Computed values

Calculations on the gas-phase dissociative ionization e⁻ + CClBrI → CClI⁺ + Br + 2 e⁻ with B2GP-PLYP-D3(BJ)//ωB97X-D3(BJ) (remark: not checked against measurements) yield a reaction threshold energy from thermochemistry at 0 K of 10.85 eV. Calculations on the gas-phase dissociative electron attachment e⁻ + W(NtBu)2(NMe2) → W(NtBu)2⁻ + NMe2 with ωB97M-V//ωB97X-D3(BJ) (remark: not checked against measurements) yield a reaction threshold energy from thermochemistry at 0 K of 2.60 eV.